[RPBE ΔSCF on r²SCAN+rVV10 geometries] bare RuAl(110) surface, surface Ru atom (bonded to 2 H, 6 Al and 4 Ru; 0.1 Å above the adsorbate-free surface's top heavy atom) beside reacted CoCp2 (split into C10H8Co (on Ru) and 2 × H (on Ru)), coverage 1.00 × 10¹⁴ cm⁻² (remark: its lab check passed, but had no case like this; other products may be lower): Ru 3d5/2 binding energy shift relative to the substrate peak = 0.17 eV